SnSiGe2 (P3m1), Bi substituting for Sn (site 3 of 3), 1 in 9 by DFT-PBEsol => energy of substitution 0.96 eV
Hf5C2N3 (C2/m), O at the N position (O_N) (site 2 of 2), 1 out of 9 by DFT-PBE => energy of substitution -1.57 eV